Computed values

junction between Ga0.625Al0.375N and Ga0.375Al0.625N, (0001) orientation, at the in-plane lattice constant of GaN / HSE06 with spin–orbit coupling / electron barrier from the first layer into the second 0.309 eV / calculated first layer's gap 3.88 eV / calculated second layer's gap 4.31 eV
film of rhombohedral PtCoO2 (0001) on hexagonal WSe2 (0001) / r²SCAN+rVV10 / shortest distance across 2.41 Å / interface dipole 0.962 eV
Amm2 BaTiO3(010) on P4/nmm SnO(001) / r²SCAN+rVV10 with HSE06 band edges / valence offset (film less substrate) -3.01 eV / conduction offset (film less substrate) 0.267 eV
film of orthorhombic RuAl2 (101) on orthorhombic SrCaSi (001) / r²SCAN+rVV10 / work of separation 1.70 J/m² / shortest distance across 2.64 Å / interface dipole 2.71 eV